Computed values

| Compound | Symmetry | Functional | Electrons per atom (filled shells, Ga 4s) | Band centre from the Fermi level (filled shells, Ga 4s) [eV] | Electrons per atom (filled shells, Ga 4p) | Band centre from the Fermi level (filled shells, Ga 4p) [eV] |
|---|---|---|---|---|---|---|
| Y2RhIr3Ga4 | No. 115 | r²SCAN | 1.1 | -7.23 | 2.2 | -3.55 |